DFT results

O interstitial near the amorphous SiO2/amorphous InGaZnO4 interface (0.4 Å into the amorphous InGaZnO4 from interface 2, bonded to 1 O + 1 Si at charge +1, bonded to 1 Si + 1 Zn at charge -2) was studied in HISS (remark: one site in one model; the defect moves or rebonds away from this site; not converged with the cell's size; the same calculation in HSE06 missed its lab check), where its defect level (0/-2) above E_V of a-InGaZnO4 equals 2.27 eV.